Computed values

Formula	Theory	Remark	Thermochemical threshold energy at 0 K [eV]
the gas-phase dissociative ionization e⁻ + ZrH4 → ZrH3 + H⁺ + 2 e⁻	ωB97M-V//ωB97X-D3(BJ)	not checked against measurements	16.52